Calculated properties

r2SCAN shifted to the HSE06 gap predicts that La$_2$SnO$_5$ (space group Pnma, orthorhombic) has a refractive index at long wavelengths of 1.97, an electronic permittivity of 3.88, a refractive index at 589 nm of 2.01, a birefringence at long wavelengths of 0.023, a birefringence at 589 nm of 0.024 and a Abbe number of 36. r2SCAN+U shifted to the HSE06 gap predicts that CdNiF5 (space group C2/c) has a refractive index at long wavelengths of 1.68, an electronic permittivity of 2.83, a refractive index at 589 nm of 1.73, a birefringence at long wavelengths of 0.240, a birefringence at 589 nm of 0.290 and a Abbe number of 16.